Simulation summary

With r²SCAN, we obtain for an extra Ag atom in amorphous GeSe (Fermi level at mid-gap) (remark: not checked against measurements; a learned potential made the glass; no lower charge was tried) a minimum-energy charge state q of -1 e.

Calculations on amorphous Hf2Si2O5N2 with one added Ir atom (EF = E_CBM − Eg/2) with r²SCAN (remark: not checked against measurements; a learned potential made the glass; no lower charge was tried) yield a minimum-energy charge state q of 0.00 e.